| formula | space group | case | functional | result |
|---|---|---|---|---|
| Cd2Zn2S3Te | Pm | neutral S vacancy (site 1 of 3), 32-atom cell | HSE12 | calculated widest band gap in the vicinity of the Fermi level 2.486 eV; calculated HOMO-LUMO gap 2.486 eV |
| Pb3S2Se | C2/c | (010) surface, 12.7 Å film | LDA | ionization energy 4.67 eV |